Calculated properties

Mn-substituted polar orthorhombic Hf<sub>0.5</sub>Zr<sub>0.5</sub>O<sub>2</sub> with Mn on 9.38% of cation sites and 4.69% of the O sites vacant to compensate it, stress-free, one quasi-random Zr15Hf14Mn3O61 cell, single domain, axis 1 the long one and 3 along the polarization as counted from fluorite | DFT-LDA (remark: not checked against measurements; the gap is narrow, which makes responses unsure) | C<sub>44</sub>: 64 GPa | C<sub>55</sub>: 63 GPa | C<sub>66</sub>: 91 GPa
the reaction Mo(CO)2(NO)* → Mo(CO)2* + NO* on Mo(110) | optB88-vdW//rev-vdW-DF2 (remark: the same calculation in rev-vdW-DF2 missed its lab check; the barrier may be far too high, as the path may not begin at the reactant's lowest pose; no saddle, as the path falls straight to the products) | barrier along the proposed path, relative to the adsorbed reactant: 0.47 eV
KTaO<sub>3</sub> with the perovskite structure, (001) film at -1% biaxial strain, space group P4mm, pseudocubic axes a ≤ b, single domain at 0 K and fixed strain | r2SCAN+rVV10 with PBEsol's Born charges and ε∞ (remark: this method missed its lab check; functionals disagree over twofold along one direction; functionals disagree on how polar it is; the cell is polar, so this may be a frozen ferroelectric's response; the soft mode is very sensitive to the pseudopotentials) | average static permittivity ⟨ε<sub>s</sub>⟩: 99.4 | out-of-plane static dielectric constant: 145 | static ε<sub>r</sub> (E ∥ a): 76.6 | static permittivity ε<sub>b</sub>: 76.6 | static dielectric tensor component ε<sub>cc</sub>: 145
GaN (wurtzite), Sc content 8.33% of cation sites, (0001) film at +3% biaxial strain, one quasi-random Ga44Sc4N48 cell, single domain | r2SCAN+rVV10 (remark: this method missed its lab check) | substrate-clamped piezoelectric constant d<sub>33</sub>,f in the out-of-plane direction: 5.19 pm/V
SiO2 on Si(110), Si atom (bonded to 1 H at 1.59 Å and 3 Si at 2.34 to 2.35 Å; bonded to the added H; 6.2 Å into the Si from the interface) at interstitial H (charge +1; 7.6 Å into the Si from the interface) in a stack | HSE06 ΔSCF (remark: atoms' shifts narrowly missed their lab check; one small model of the interface; the frozen core made Si's shifts 12% too large in test molecules) | Si 2p core-level shift relative to the same atom in the defect-free structure: 1.13 eV
the gas-phase reaction Se(CF3)2 → Se(CF3) + CF3 | a collision-limit estimate on ωB97M(2)//PBE0-D3(BJ) (remark: not checked against measurements) | log₁₀ of the upper-bound high-pressure-limit rate coefficient in s⁻¹ at 200 °C: -10.0 | log₁₀ of the upper-bound high-pressure-limit rate coefficient in s⁻¹ at 300 °C: -4.9 | log₁₀ of the upper-bound high-pressure-limit rate coefficient in s⁻¹ at 400 °C: -1.3
clean W(110) vs. a-Si<sub>3</sub>N<sub>4</sub>, σ(NH<sub>2</sub>) = 4.3 nm⁻², σ(NH) = 4.3 nm⁻², initial uptake of AlCl3 after the inhibitor (dimethylamino)trimethylsilane (100 Pa; a layer with a one-molecule gap in each cell wherever it stays), precursor at 10 Pa | transition-state theory on r2SCAN+rVV10 (no better than guessing on published processes) (remark: this method missed its lab check on sticking probabilities; first steps on ideal surfaces, not a film's selectivity; one patch of a glass that a learned potential made; the slab has a lower form; this approach missed its lab check on selectivity; uptake on Si3N4 may be too high; uptake on W(110) may be too high) | log10 uptake rate on W(110) minus log10 uptake rate on Si<sub>3</sub>N<sub>4</sub> at 150 °C: 0.0 | log10 uptake rate on W(110) minus log10 uptake rate on Si<sub>3</sub>N<sub>4</sub> at 250 °C: 0.0 | log10 uptake rate on W(110) minus log10 uptake rate on Si<sub>3</sub>N<sub>4</sub> at 350 °C: 0.0
WSi<sub>2</sub> (space group I4/mmm), vacancy on the W sublattice | PBEsol + defect scattering theory (remark: not checked against measurements; only the initial slope, as a whole at.% may add far less) | Δρ<sub>0</sub>,avg/c in the dilute limit: 71.9 μΩ cm per at.%
V_O in a monoclinic-HfO<sub>2</sub>(001) stack between TaN(001) electrodes, 4.6 Å from the electrode's outer plane at interface 2, in the monoclinic HfO2, at a site bonded to 3 Hf, 7.5×10¹³ per cm² | LAK (remark: one site in one model) | charge state q(E<sub>F</sub> = E<sub>F</sub>,electrode): 0.00 e
α-GaN, Zr-for-Ga substitution, charge +1, no free-carrier scattering, 1e20 defects/cm³ | r2SCAN + T-matrix and Boltzmann transport (remark: this method missed its lab check on dopants that give free carriers) | average phonon-defect relaxation rate 1/τ at 1 THz, mass mismatch only: 0.0044 ns⁻¹ | average phonon-defect relaxation rate 1/τ at 1.5 THz, mass mismatch only: 0.024 ns⁻¹ | average phonon-defect relaxation rate 1/τ at 2 THz, mass mismatch only: 0.085 ns⁻¹ | average phonon-defect relaxation rate 1/τ at 3 THz, mass mismatch only: 0.64 ns⁻¹ | average phonon-defect relaxation rate 1/τ at 4 THz, mass mismatch only: 4.9 ns⁻¹ | average phonon-defect relaxation rate 1/τ at 6 THz, mass mismatch only: 8.3 ns⁻¹
vertical heterostructure of bottom MoS<sub>2</sub> (AbA), middle WS<sub>2</sub> (CaC) and top WS<sub>2</sub> (AcA) monolayers, sites lettered from the bottom, anions in capitals, strained to a common lattice | rev-vdW-DF2 (remark: not checked against measurements) | perpendicular separation of neighbouring atomic planes across the gap between layers 1 and 2 from the bottom: 3.032 Å | perpendicular separation of neighbouring atomic planes across the gap between layers 2 and 3 from the bottom: 3.058 Å
the reaction CCCHCC* → CCHCC* + C* on Ru(10-11) | optB88-vdW//rev-vdW-DF2 (remark: not checked against measurements) | ΔE of reaction with adsorbates at infinite separation: -0.63 eV
Si(110), with one H on each top Si atom, reaction Si-H* + Si2H6 → Si-SiH2(SiH3)* + H2, 1.25 nm² cell, gas at 10 Pa | transition-state theory on HSE06-D3(BJ)//r2SCAN+rVV10 (remark: r2SCAN+rVV10 missed its lab check on sticking probabilities; with estimated vibrations) | log10 of the forward rate constant from the adsorbed state (s⁻¹) at 250 °C: -11.6
a-InGaZnO<sub>4</sub> (6.9 OH/nm²), inhibitor layer of aniline (bound by aniline + OH* → C6H6N* + H2O), 1.16 nm² cell, 0.9 molecules per nm² | r2SCAN+rVV10 (remark: one patch of a glass that a learned potential made; sensitive to the site; the slab has a lower form) | E<sub>HOMO</sub> − E<sub>vac</sub> of the slab: -5.26 eV | E<sub>CBM</sub> − E<sub>vac</sub> of the slab: -3.88 eV
AlCl3 adsorbed on α-cristobalite SiO2(101) with 4.9 Si-H per nm², coverage 0.61 per nm², intact | ωB97M-V//r2SCAN+rVV10 (remark: not checked against measurements; counts from the monomer, though the vapour can be largely dimers) | E<sub>ads</sub> (negative for stable adsorption): -1.03 eV
amorphous In-Ga-Zn-O (In:Ga:Zn = 1:3:2), O atom (neighbours Ga at 1.86 Å (which has 5 O), Ga at 1.89 Å (4 O), Zn at 2.02 Å (4 O); 2.46 Å from the defect) at interstitial H (charge 0; as H on metal; nearest metals Zn at 1.8 Å, Ga at 2.4 Å, Ga at 2.6 Å, Ga at 3.1 Å and Ga at 3.3 Å) | r2SCAN meta-GGA (remark: a learned potential made the glass; this form is never the stable one in HSE06) | s contribution to the local spin moment in the PAW sphere: 0.004 electrons | p component of the local spin magnetization in the PAW sphere: 0.049 electrons